DFT results

formula, space group, system, method, remark, result
gaseous TeCl(NEtMe)⁺, -, "doublet, cation of: chloro(ethylmethylamido)tellurium", ωB97X-D3(BJ), the ion is at best metastable, zero-point energy 3.049 eV
amorphous SiO2 with an OH coverage of 4.1 nm⁻², -, "etch step (*O)3Si(OH) + HI(g) → (*O)3SiI + H2O(g) (HI replacing OH), at one SiO₄ unit with initial-state Si–O distances of 1.59, 1.61, 1.64 and 1.65 Å, lateral cell area 1.45 nm²", transition-state theory on r2SCAN+rVV10, "this method missed its lab check on barriers; a lower path may exist; one patch of a glass that a learned potential made; one site of one small amorphous model; the surface is metastable, as it has a lower form", "log10 of the rate of passing over the activation barrier in s⁻¹ per available site, gas reactant at 1 Torr, 25 °C -20.7; log10 of the rate of passing over the activation barrier in s⁻¹ per available site, gas reactant at 1 Torr, 250 °C -10.7; log10 of the rate of passing over the activation barrier in s⁻¹ per available site, gas reactant at 1 Torr, 600 °C -5.3; log10 of the rate constant (s⁻¹) from the adsorbed state at 25 °C -16.7; log10 of the rate constant (s⁻¹) from the adsorbed state at 250 °C -4.0; log10 of the rate constant (s⁻¹) from the adsorbed state at 600 °C 2.8"
Al(CH3)2Cp adsorbed on Al/Rh-terminated RhAl(110), -, -, rev-vdW-DF2, -, ΔZPE of adsorption 0 eV; Bader charge on the adsorbate (net) -0.08 e; change in work function due to adsorption of one adsorbate per 1.01 nm² -0.88 eV; highest unscaled harmonic adsorbate frequency ω_max 3090 1/cm
the reaction AlH(CH3)2Br* → Al(CH3)2Br* + H* on Al/Sc-terminated Al3Sc(111), -, -, RPBE//rev-vdW-DF2, this method puts whole depositions too far uphill, ΔE_rxn (species adsorbed separately) -0.25 eV
"amorphous mixed oxide of indium, gallium and zinc in the atomic proportions 5:1:6", -, "O atom (neighbours Zn at 2.06 Å (which has 4 O), In at 2.09 Å (4 O), In at 2.12 Å (5 O); 2.04 Å from the defect) at an O vacancy (charge +2; the missing O was bonded to 4 In; nearest metals In at 1.8 Å, In at 2.2 Å, In at 2.2 Å, In at 2.8 Å and In at 3.6 Å), 1 eV broadening, energies calibrated against the measured ZnO peak", r2SCAN with a full core hole, not checked against measurements; a learned potential made the glass; includes a lasting rearrangement of the glass, O K-edge XAS peak cross-section (1st of 3 peaks) 0.95 Mb; maximum cross-section σ_max of O K-edge absorption peak 2 of 3 0.55 Mb; photoabsorption cross-section σ at the 3rd of 3 O K-edge peaks 0.55 Mb
"thermal ALD of CoSi2 on Si-terminated CoSi2(111) from Co(EtCp)2, then Si2Cl6, then H2", -, "doses: 10 Pa for 2 s then 100 Pa for 10 s then 100 Pa for 10 s, with 5 s purges", a mean-field microkinetic model on optB88-vdW//rev-vdW-DF2 (worse than guessing on published processes), "this model missed its lab check; growth from the precursor alone may be false; the model has no sink for the precursor's carbon, so any that stays limits growth; self-limited growth, off the film's composition, with solid C favoured; growth that counts as self-limited may still rise with the dose", net Co GPC at 400 °C 4.1 atoms/nm²; net Si GPC at 400 °C 0.55 atoms/nm²
amorphous Ga-Zn mixed oxide with a molar Ga-to-Zn ratio of 1:2, -, "random atom, no defects introduced", r2SCAN ΔSCF, not checked against measurements; a learned potential made the glass, "lowest Zn 2p core-level shift among 4 sites, relative to the mean Zn 2p binding energy of the defect-free film -0.04 eV; Zn 2p chemical shift with respect to the average Zn 2p binding energy in the defect-free film, highest of 4 sites 0.34 eV; dispersion (1 s.d.) of zinc 2p core-level shifts among 4 sites 0.17 eV"
ZrSi2, #63, "Co atom occupying a Si lattice site, Si site, Wyckoff 4c, nearest neighbor Si, d_NN = 2.60 Å", RPBE + defect scattering theory, not checked against measurements; it's magnetic in only some functionals, Tr(Δρ_0)/(3c) (c → 0) 61.8 μΩ cm per at.%
amorphous-phase ZrO2, -, "one Kr atom, at the transition state in the bottleneck of one simulation cell, within a ring of 5 Zr and 5 O, centered 1.12 Å from the nearest atom of the unperturbed glass, shortest contact Kr···O 2.48 Å", r2SCAN+rVV10, "a learned potential made the glass; bonds of the glass change; one of the path's saddles is unconfirmed, so the barrier may be too low; a lower path may be missing", Kr Bader charge 0.03 e; max. glass-atom displacement 1.90 Å; energy cost of deforming the glass 3.85 eV
nitrogen substituting for oxygen in amorphous indium gallium zinc oxide (In:Ga:Zn = 2:1:3), -, "O site, d(O–In) = 2.05, 2.28, 2.29 Å and d(O–Zn) = 2.16 Å in the defect-free structure", r2SCAN, "a learned potential made the glass; not checked against measurements, and a related check on crystals missed; a single hole may be bound too weakly; one site in one model", E_c − ε(+1/0) 0.32 eV; E_c − ε(0/−1) 0.29 eV; ε(+1/0) − E_v 0.68 eV; ε(0/−1) − E_v 0.71 eV
gas-phase ion-pair formation e⁻ + NHSiMe3 → (CH3)2SiNH⁺ + CH3⁻ + e⁻, -, parent molecule: trimethylsilylaminyl radical, r2SCAN-D4//ωB97X-D3(BJ), not checked against measurements, thermodynamic threshold energy at 0 K 9.99 eV
the gas-phase dissociative electron attachment e⁻ + TaCl3I → TaCl3 + I⁻, -, -, ωB97M-V//ωB97X-D3(BJ), not checked against measurements; a ground state's spin is unsure; spin-contaminated, thermodynamic threshold energy at 0 K -0.19 eV
reaction CNH* → NH* + C* on Mo/Si-terminated tetragonal MoSi2(110), -, -, RPBE//rev-vdW-DF2, -, E_a from the adsorbed reactant 1.29 eV
gas-phase dissociation InCl(NMe2) → InCl + NMe2, -, -, ωB97M-V//ωB97X-D3(BJ), not checked against measurements, energy required to break the bond at T = 0 K 0.50 eV
"tetragonal (P42/nmc) ZrO2 with Al on 12.5% of the cation sites, Ge on 6.25% of the cation sites and compensating vacancies on 3.12% of the O sites", -, "stress-free, one quasi-random Zr26Al4Ge2O62 cell", HSE06, "not checked against measurements; the tetragonal cell is distorted, and is tetragonal only on average", short lattice constant of the pseudocubic cell 5.036 Å; intermediate pseudocubic lattice constant 5.040 Å; longest edge of the pseudocubic cell 5.188 Å
amorphous Al2O3 with 7.2 OH per nm², -, "reaction O-H* + WCl5 → O-WCl4* + HCl at a full inhibitor layer of acetic acid (bound by AcOH + OH* → C2H3O2* + H2O; 5.4 per nm²), less one molecule per cell,, 1.11 nm² cell, gas at 10 Pa", transition-state theory on r2SCAN+rVV10, "not checked against measurements; from a constrained structure, not a true saddle; one patch of a glass that a learned potential made; the reference layer relaxed to a lower form; the slab has a lower form; with estimated vibrations", "Arrhenius activation energy of the reaction from the adsorbed state at 400 °C 3.09 eV; log10(ν / s⁻¹) of the reaction out of the adsorbed state at 400 °C 13.8; common logarithm of the forward reaction rate coefficient (per second, from the adsorbed state) at 400 °C -9.3; log10 of the reaction probability per surface collision at 400 °C -16.5"